First-principles data

Crystal & Symmetry & System & Theory & Remark & Result \\
\hline
Mg$_{8}$Bi & #139 & neutral magnesium vacancy defect (next to 2 Bi and 10 Mg), 72-atom cell & r2SCAN meta-GGA & doubtful & density of states within about 0.4 eV of the Fermi level 0.373 states/eV per atom \\
Rb2VMnF6 & Fm-3m & neutral Rb vacancy, 30-atom cell & DFT (PBEsol) & - & net spin moment of the cell 7 μB; largest spin moment on one atom 4.080 μB \\
InGa$_{2}$AlAs$_{4}$ & #25 & - & r2SCAN meta-GGA & - & lattice constant a 4.078 Å; lattice constant b 4.085 Å; lattice constant c 11.59 Å \\
KRhF6 & R-3m & - & SevenNet-l3i5 (machine-learned potential) & - & shear modulus (Hill average) 3.27 GPa; Young's modulus (Hill average) 9.18 GPa; elastic constant C11 24.26 GPa; elastic constant C12 15.05 GPa; elastic constant C13 7.98 GPa; elastic constant C33 30.49 GPa \\
Ge$_{5}$Si$_{4}$C & #160 & - & PET-OMat-S (machine-learned potential) & - & elastic constant C44 47.63 GPa; Poisson's ratio (Hill average) 0.242; Vickers hardness (empirical estimate) 7.311 GPa; longitudinal speed of sound in a polycrystal 5.914 km/s; transverse speed of sound in a polycrystal 3.450 km/s; elastic Debye temperature 420.4 K \\
PtPdCuSn & #119 & manganese atom occupying a platinum lattice site, 1 in 8 & MACE-MPA-0 (machine-learned potential) & - & substitution energy 0.9 eV \\
SrCuRhSb2 & P4/nmm & - & WC & - & calculated band gap 0.0 eV \\
Ti$_{4}$WCo$_{3}$ & #123 & hafnium atom occupying a titanium lattice site (next to 4 Co, 6 Ti and 4 W), 1 in 16 & PET-OMat-S (machine-learned potential) & - & substitution energy 0.3 eV \\
Sc$_{2}$Sb & #129 & - & DFT-LDA & doubtful: it includes the strain energy of another functional's geometry & formation energy -0.8 eV per atom \\
Cu$_{2}$GeSe$_{3}$(010) & #36 & 10.1 Å film & r2SCAN+D3(BJ)-ATM & - & surface energy 0.4 J/m² \\
AgCuO2 & P21/c & (010) surface, 6.5 Å film & HISS & - & calculated smallest direct gap 0.937 eV \\
Pt$_{5}$Zn$_{2}$Al(100) & #55 & 5.4 Å film & r2SCAN meta-GGA & - & mean distance to the nearest neighbour 2.530 Å; distance between the film's outermost nuclei 4.108 Å; shortest distance between two atoms 2.448 Å \\
Ag3Cu7 & P4mm & (110) surface, 7.7 Å film & HSE06 hybrid DFT & - & work function 4.2 eV \\
MnSn$_{2}$ & #140 & - & DFT (PBEsol) & - & magnetic moment 0.7 μB per atom \\
PtSe & P42/m & (101) surface, 9.6 Å film & DFT (PBEsol) & - & ionization energy 5.3 eV \\
Pb$_{2}$SnS$_{2}$Te(10$\bar{1}$0) & #164 & 11.1 Å film & HSE06 hybrid DFT & doubtful: the cell's symmetry or starting geometry may have kept it from a lower structure & electron affinity 3.8 eV \\